DFT results

[r²SCAN] GaAu3Ba2 (Pmm2): C11 = 52.4 GPa, C12 = 35.7 GPa, C13 = 32.9 GPa, C22 = 87.9 GPa, C23 = 51.5 GPa, C33 = 88.3 GPa
[r²SCAN+U] VFeF6 (R-3): C11 = 70.0 GPa, C12 = -20.7 GPa, C13 = 29.0 GPa, C33 = 108 GPa, C44 = 60.7 GPa, C14 = -29.3 GPa
[r²SCAN] RhNiSc2 (P4/mmm): C11 = 216 GPa, C12 = 86.3 GPa, C13 = 95.9 GPa, C33 = 199 GPa, C44 = 55.3 GPa, C66 = 51.8 GPa
[r²SCAN] Al2Zn2Y (I4/mmm): C11 = 155 GPa, C12 = 45.0 GPa, C13 = 65.9 GPa, C33 = 141 GPa, C44 = 67.9 GPa, C66 = 65.9 GPa
[r²SCAN] Cr3MnCu2Se8 (R-3m): C11 = 119 GPa, C12 = 57.9 GPa, C13 = 57.4 GPa, C33 = 120 GPa, C44 = 29.7 GPa, C14 = 1.3 GPa
[r²SCAN] Ta3Nb2W4 (C2/m): C46 = -1.2 GPa
[r²SCAN] NiHfSi (F-43m): C11 = 296 GPa, C12 = 101 GPa, C44 = 97.4 GPa
[r²SCAN] Bi3PdZr5 (P63/mcm): C11 = 193 GPa, C12 = 84.7 GPa, C13 = 60.7 GPa, C33 = 210 GPa, C44 = 42.3 GPa
[r²SCAN+rVV10] BaSb2F12 (P-1): C45 = 3.0 GPa, C46 = -2.1 GPa, C56 = -1.8 GPa
[r²SCAN+rVV10] CsInBr3 (P-1): C45 = -1.9 GPa, C46 = -0.4 GPa, C56 = 0.9 GPa
[r²SCAN+rVV10] InOCl (Pmmn): C44 = 11.8 GPa, C55 = 16.0 GPa, C66 = 48.4 GPa
[r²SCAN+rVV10] BiPtNi (P-3m1): C11 = 144 GPa, C12 = 55.6 GPa, C13 = 43.7 GPa, C33 = 74.4 GPa, C44 = 20.0 GPa, C14 = 9.5 GPa
[r²SCAN] Rh5MnSc2B2 (P4/mbm): C11 = 312 GPa, C12 = 132 GPa, C13 = 147 GPa, C33 = 312 GPa, C44 = 100 GPa, C66 = 108 GPa
[r²SCAN] Cr2W2V5 (P-1): C24 = -4.0 GPa, C25 = -22.4 GPa, C26 = 3.2 GPa, C34 = -1.7 GPa, C35 = 18.7 GPa, C36 = -4.8 GPa
[r²SCAN] Ag6ZnGa8 (R-3): C15 = 2.5 GPa
[r²SCAN+rVV10] C14H9ClN2 (P21): C46 = 4.1 GPa